{"compound": "NaAgSnCl4", "space_group": "Imma", "method": "r²SCAN+rVV10 shifted to the HSE06 gap", "refractive index for 589 nm light polarised parallel to the a-axis": 1.99, "b-axis refractive index at 589 nm": 2.02, "n_c(589 nm)": 2.01}